DFT results

r²SCAN+rVV10 run on ordered CrSeBr0.5Cl0.5 (Pmm2) finished: hole mass (along b) = 0.22 m_e, hole mass (along a) = 0.34 m_e, hole mass (along c) = 12 m_e
r²SCAN+U run on Mn3Fe2O8 (Pmn21) finished: hole mass (along b) = 2.5 m_e, hole mass (along a) = 2.6 m_e, hole mass (along c) = 44 m_e
r²SCAN+U run on Zn2CoTa2O8 (C2/c) finished: hole mass (at 4° from c) = 4.1 m_e, hole mass (along b) = 4.8 m_e, hole mass (at 4° from the normal to the bc plane) = 32 m_e
r²SCAN+rVV10 run on Rb4La3NpSe8 (R-3m) finished: hole mass (in the ab plane) = 2.0 m_e, hole mass (along c) = 27 m_e
r2SCAN run on Li8Nb2O9 (P-1) finished: hole mass (at 4° from the normal to the ac plane) = 4.7 m_e, hole mass (at 4° from a) = 8.0 m_e, hole mass (normal to the ab plane) = 31 m_e
r2SCAN run on Cs2AsOF5 (I4mm) finished: hole mass (in the ab plane) = 3.1 m_e
r²SCAN+U run on aluminum tungsten oxide AlW3O8 (P-1) finished: hole mass (at 14° from [011]) = 4.6 m_e, hole mass (at 25° from [1−10]) = 8.5 m_e, hole mass (at 14° from [110]) = 13 m_e
r2SCAN run on Na2HTeSO5F3 (P21/c) finished: hole mass (at 7° from [101]) = 11 m_e, hole mass (along b) = 16 m_e, hole mass (at 23° from [10−1]) = 32 m_e
r2SCAN run on yttrium gold oxide YAuO3 (Pbcm) finished: hole mass (along c) = 1.3 m_e, hole mass (along b) = 1.3 m_e, hole mass (along a) = 11 m_e
r²SCAN+rVV10 run on calcium mercury aluminum bromide CaHgAl2Br8 (R-3) finished: hole mass (in the ab plane) = 5.3 m_e
r²SCAN+rVV10 run on In2SiS3 (P-1) finished: hole mass (at 13° from b) = 0.30 m_e, hole mass (at 28° from the normal to the ab plane) = 0.42 m_e, hole mass (at 38° from the normal to the bc plane) = 2.4 m_e
r²SCAN+rVV10 run on mercury plutonium chloride Hg2PuCl8 (P-1) finished: hole mass (at 7° from the normal to the bc plane) = 2.0 m_e, hole mass (at 19° from [01−1]) = 4.3 m_e, hole mass (at 12° from [011]) = 6.7 m_e
r2SCAN run on Sr3Cu2O4F2 (I4/mmm) finished: hole mass (in the ab plane) = 0.33 m_e
r²SCAN+U+rVV10 run on cesium manganese chloride Cs2MnCl5 (I4mm) finished: hole mass (in the ab plane) = 3.0 m_e, hole mass (along c) = 1.3 m_e
r²SCAN+rVV10 run on C20H32MnN6O12 (P-1) finished: hole mass (along [1−10]) = 9.0 m_e
r²SCAN+rVV10 run on C8H12CuN6O4 (P-1) finished: hole mass (at 3° from a) = 3.6 m_e, hole mass (at 4° from [01−1]) = 38 m_e
r2SCAN run on gadolinium terbium copper oxide GdTbCu2O4 (P-3m1) finished: hole mass (in the ab plane) = 3.6 m_e, hole mass (along c) = 12 m_e
r2SCAN run on calcium molybdenum nitride Ca2MoN3 (P-1) finished: hole mass (at 11° from the normal to the bc plane) = 1.1 m_e, hole mass (at 17° from b) = 2.4 m_e, hole mass (at 18° from [01−1]) = 8.1 m_e
r2SCAN run on zirconium titanium palladium antimonide ZrTi2Pd4Sb4 (I-42m) finished: hole mass (in the ab plane) = 0.95 m_e, hole mass (along c) = 1.1 m_e
r2SCAN run on Cu2C3N3H3I2 (Cmc21) finished: hole mass (along b) = 1.9 m_e, hole mass (along c) = 2.2 m_e, hole mass (along a) = 2.5 m_e
r2SCAN run on silver manganese chromium sulfide Ag2MnCr2S6 (C2/m) finished: hole mass (along b) = 1.1 m_e, hole mass (along a) = 3.5 m_e, hole mass (normal to the ab plane) = 32 m_e
r²SCAN+U+rVV10 run on CsPb2MnCl8 (P-1) finished: hole mass (at 10° from [01−1]) = 10 m_e
r2SCAN run on lithium holmium erbium selenide Li3Ho2ErSe6 (C2/m) finished: hole mass (normal to the ab plane) = 0.36 m_e, hole mass (along a) = 1.8 m_e, hole mass (along b) = 1.8 m_e
r2SCAN run on LiNdOSe (P4/nmm) finished: hole mass (in the ab plane) = 0.68 m_e, hole mass (along c) = 1.6 m_e